Computed values

HCOOH on Ru(10$\bar{1}$5) precovered with 1.8 ethylbenzene molecules per nm², 1.69 nm² cell, PhEt: ethylbenzene
functional: optB88-vdW//rev-vdW-DF2
remark: the same calculation in rev-vdW-DF2 missed its lab check on clean surfaces; an adsorbed state may be short-lived
adsorption energy ΔE$_{ads}$ (exothermic negative): -1.27 eV